Calculated properties

[rSCAN] Cu (space group #139), at 9 GPa (remark: doubtful: it includes the strain energy of another functional's geometry): H − H_hcp = 27.71 meV per atom
[MEAM (force field)] Y (space group #225), at 6 GPa: H − H_hcp = 49.55 meV per atom
[MACE-MPA-0 (machine-learned potential)] body-centered cubic Ru, at 4 GPa: H − H_hcp = 637.2 meV per atom